Simulation summary

Cu (#225), ordered alloy formed by replacing 1 out of every 16 Cu atoms with Te, neutral Im-3m Cu15Te cell, [110] uniaxial tensile loading, all other stresses relaxed to zero | r2SCAN | distance between the Cu-Cu neighbours that the load stretches most (at 8.8% tensile strain) 2.795 Å | distance between the Cu-Cu neighbours that the load stretches most (at 10% tensile strain) 2.842 Å
the reaction SiHF3* → SiHF2* + F* on Ir(100) | harmonic transition-state theory on optB88-vdW//rev-vdW-DF2 (remark: the same calculation in rev-vdW-DF2 missed its lab check on barriers; the path may rise further; it probably has a faster way to split; only an estimate, as no saddle converged; a reactant or product has no intact minimum; further bonds break past the saddle) | log10 of the backward rate constant in s⁻¹ (300 °C, per site at unit coverages) 12.6
hydroxylated hexagonal La2O3(0001), with 10.0 OH per nm², band of the O-H stretch of weakly hydrogen-bonded OH bonded to two La (one mode per cell) at the reacting site before the step O-H* + HfCl4 → O-HfCl3* + HCl, 1.2 nm² cell | r2SCAN+rVV10 (remark: one of several forms of this termination) | mean length of the stretching bonds 0.962 Å | Cartesian force constant between the bond's two atoms (along the bond) 49.5 eV/Å² | hydrogen-bond length from H to O 2.55 Å
zincblende GaAs, Cr dopant on a Ga site (CrGa), charge -1, spin 2, about Cs symmetry, nucleus: Ga with 4 As at 2.41 to 2.46 Å, 4.07 Å from the atom with the most spin, mean of 2 alike | r2SCAN on HSE06 geometries (remark: the isotropic part lacks core polarization; in a test radical the isotropic part was over 25% off the all-electron value) | isotropic ⁶⁹Ga hyperfine coupling a 32.3 MHz | axial ⁶⁹Ga hyperfine coupling b (A∥ = a + 2b) 0.81 MHz
reaction Ti(N(CH3)2)CpN* → Ti(N(CH3)2)(Cp)* + N* on N/Ti-terminated TiN(100) | rev-vdW-DF2 (remark: this method puts whole depositions too far uphill) | reaction energy (each species adsorbed separately) 2.50 eV
HfO2 (#29), In dopant on a Hf site (InHf), N↑ − N↓ equivalent to 1 μB at q = 0 and 0 μB at q = -1 | HSE06 (remark: the same atoms are lower as another defect; from an extrapolated curve; such values missed their lab check) | relaxation energy (charge 0, from the geometry of charge -1) 0.97 eV | Huang Rhys factor (charge 0, from the geometry of charge -1) 31
B4 ZnO, S–Na complex (SO–NaZn), charge +1, atom: S with 1 O at 1.73 Å, 2 Zn at 2.29 Å and 1 Na at 2.68 Å, part of the defect | PBEsol ΔSCF on r2SCAN geometries (remark: such values missed their lab check, which had only other elements) | core-level S 2p binding-energy shift (relative to S on O's site at charge 0) 1.84 eV
chlorine incorporated in place of oxygen in the amorphous In2O3 network, n-type limit (E_F at the CBM), ½Cl2 and ½O2 reservoirs, O site with pre-defect bonds to In of 2.10, 2.18, 2.21 and 2.22 Å | HSE06 (remark: a learned potential made the glass; not checked against measurements; one site in one model; includes a lasting rearrangement of the glass) | formation energy (charge +1) 0.83 eV